At the ωB97M-V/SMD//B3LYP-D4 level, TS3 (Y(OH)F(H2O)-OY(OH)2(H2O) + HF, Y–O cleavage path, Y2O3 cluster model, aq.) (3 further explicit waters, etchant at 1 mol/L, a path on which the metal first binds the new group; at this point: Y-O breaks) shows a bond order (Wiberg) of the Y–O linkage to the departing fragment of 0.10, a net atomic charge of the yttrium centre from intrinsic atomic orbitals of 1.52 e and an IAO-derived partial atomic charge on the O being displaced of -0.69 e.